[HSEsol] CaInVF6 (P312), -2.25% uniaxial strain along [0001] (remark: without LO-TO splitting): highest optical phonon frequency at Γ = 518 cm⁻¹
[r2SCAN] V3ZnCu (I4mm): bulk resistivity at room temperature = 49.6 uOhm cm